slab model of the orthorhombic Pca21 HfO2 (110) surface (free-standing, 8 cation layers), polar axis c, with 1 × (3 O replaced by 2 N) on each face per 36 Å² cell
functional: r2SCAN+rVV10
remark: not checked against measurements
change from the bulk in the spacing between cation layers 1 and 2 (counted from the surface, mean of both faces): -15.1 %
change from the bulk in the spacing between cation layers 2 and 3 (counted from the surface, mean of both faces): 2.4 %
change from the bulk in the spacing between cation layers 3 and 4 (counted from the surface, mean of both faces): 0.4 %
change from the bulk in the spacing between cation layers 4 and 5 (counted from the surface, mean of both faces): -0.1 %

isolated slab with 5 metal-atom layers built from bulk P21/c Hf0.5Zr0.5O2 in the (111) orientation, Hf and Zr in alternate planes, with 2 × (O replaced by NH) on each face per 49 Å² cell
functional: r2SCAN+rVV10
remark: not checked against measurements
change from the bulk in the spacing between cation layers 1 and 2 (counted from the surface, mean of both faces): -1.4 %
change from the bulk in the spacing between cation layers 2 and 3 (counted from the surface, mean of both faces): 0.1 %

a free-standing (112) film of 6 cation layers cut from anatase (I41/amd) TiO2, with 1 × (O replaced by 2 F) on each face per 29 Å² cell
functional: r2SCAN+rVV10
remark: not checked against measurements
change from the bulk in the spacing between cation layers 1 and 2 (counted from the surface, mean of both faces): -0.3 %
change from the bulk in the spacing between cation layers 2 and 3 (counted from the surface, mean of both faces): 0.1 %
change from the bulk in the spacing between cation layers 3 and 4 (counted from the surface, mean of both faces): -0.1 %

freestanding (10-10)-oriented α-Al2O3 (corundum structure, R-3c) film 12 cation layers thick, indexed on a 4.8 × 4.8 × 13.0 Å cell, with 3 HCl taken up on each face per 62 Å² cell
functional: r2SCAN+rVV10
remark: not checked against measurements
change from the bulk in the spacing between cation layers 1 and 2 (counted from the surface, mean of both faces): -9.7 %
change from the bulk in the spacing between cation layers 2 and 3 (counted from the surface, mean of both faces): 4.3 %
change from the bulk in the spacing between cation layers 3 and 4 (counted from the surface, mean of both faces): -1.4 %
change from the bulk in the spacing between cation layers 4 and 5 (counted from the surface, mean of both faces): 0.8 %
change from the bulk in the spacing between cation layers 5 and 6 (counted from the surface, mean of both faces): -0.4 %
change from the bulk in the spacing between cation layers 6 and 7 (counted from the surface, mean of both faces): 0.3 %

isolated slab with 8 metal-atom layers built from bulk P21/c ZrO2 in the (011) orientation, with 3 NH3 taken up on each face per 38 Å² cell
functional: r2SCAN+rVV10
remark: not checked against measurements
change from the bulk in the spacing between cation layers 1 and 2 (counted from the surface, mean of both faces): -2.9 %
change from the bulk in the spacing between cation layers 2 and 3 (counted from the surface, mean of both faces): 0.6 %
change from the bulk in the spacing between cation layers 3 and 4 (counted from the surface, mean of both faces): 0.2 %
change from the bulk in the spacing between cation layers 4 and 5 (counted from the surface, mean of both faces): 0.5 %